Simulation summary

Calculations on the (001) surface plane of Zr8Ru2N5 (P4/nmm, #129) with r²SCAN yield a surface energy of 1.3 J/m2. With r²SCAN, we obtain for the (001) surface plane of La7Pt20B8 (I4/mmm, #139) a surface energy of 1.3 J/m2. Calculations on the (01-12) surface plane of ScAl7O12 (R3c, #161) with r²SCAN yield a surface energy of 2.0 J/m2. Calculations on the (11-3) surface plane of Ti2Pd5 (C2/c, #15) with r²SCAN yield a surface energy of 1.8 J/m2.